DFT results

gaseous MnH, name: manganese monohydride; ωB97X-D3(BJ) (remark: a ground state's spin is unsure); Mn–H interatomic distance: 1.749 Å
Cu (copper) (No. 225), substitutional-interstitial Mn-H pair (Mn on the Cu site), supercell size: 108 sites; r2SCAN meta-GGA; Mn–H distance in the lowest-energy configuration found: 1.93 Å